Computed values

formula & case & functional & remark & ⁷¹Ga C_Q [MHz] \\
\hline
amorphous InGaZnO4 with a low mass density of 5.24 g cm⁻³ & Ga atom (bonded to 4 O; 3.78 Å from the defect) at interstitial H (charge -1; as H on metal; nearest metals In at 1.9 Å, In at 2.1 Å, Ga at 3.1 Å, Zn at 3.3 Å and Zn at 3.5 Å) & HSE06 on r2SCAN geometries & such values missed their lab check; a learned potential made the glass; usually not the lowest form at this charge & -14.7 \\